InBSb2 (P-4m2)
functional: DFT (r2SCAN)
density of states within about 0.2 eV of the Fermi level: 0.076 states/eV per atom

tetragonal Ag<sub>2</sub>TlBSe<sub>4</sub> (I-4, no. 82)
functional: DFT (r2SCAN)
remark: without LO-TO splitting
top optical phonon: 525 cm⁻¹

orthorhombic PbSi<sub>4</sub>C (Imm2, no. 44), -2.4% axial strain in the [010] direction
functional: PET-OMat-S (machine-learned potential)
energy relative to the unstrained cell: 4.039 meV/atom
uniaxial stress, positive in tension: -2.770 GPa

Sc2IrCu (Fm-3m), +0.8% biaxial strain in the (110) plane
functional: hybrid DFT (HSE06)
lowest optical phonon at the zone centre (negative if imaginary): 101.0 cm⁻¹

PbFeO3 (Pm-3m)
functional: DFT-PBEsol
remark: without LO-TO splitting
top optical phonon: 475 cm⁻¹

hexagonal Sc<sub>3</sub>CuIn<sub>2</sub>Al<sub>3</sub> (P-62m, no. 189)
functional: PET-OMAD-S (machine-learned potential)
volume: 18.8 Å³ per atom

tetragonal LiCu<sub>2</sub>VS<sub>4</sub> (P-42m, no. 111)
functional: DFT-PBEsol
highest zone-centre vibration of the computed cell: 476.9 cm⁻¹
shear modulus (Hill average): 14.36 GPa
Young's modulus (Hill average): 36.95 GPa
elastic constant C11: 93.26 GPa
elastic constant C12: 16.38 GPa
elastic constant C13: 6.45 GPa

hcp silver, +2.25% shear, axes [11-20] and [0001]
functional: DFT (r2SCAN)
remark: without LO-TO splitting
top optical phonon: 161 cm⁻¹

hexagonal LaTlO<sub>3</sub> (P6<sub>3</sub>/mmc, no. 194)
functional: r²SCANh
volume: 16.4 Å³ per atom

Ag2Sn (C2/c)
functional: DFT (r2SCAN)
energy of formation: 0.07 eV per atom

orthorhombic Zn<sub>2</sub>ZrO<sub>4</sub> (Imma, no. 74)
functional: SevenNet-0 (machine-learned potential)
energy of formation: -2.19 eV per atom

tetragonal VMo<sub>3</sub>Cu<sub>4</sub>Al<sub>4</sub> (I4mm, no. 107), under 8 GPa pressure
functional: r²SCAN+SOC
volume: 13.3 Å³ per atom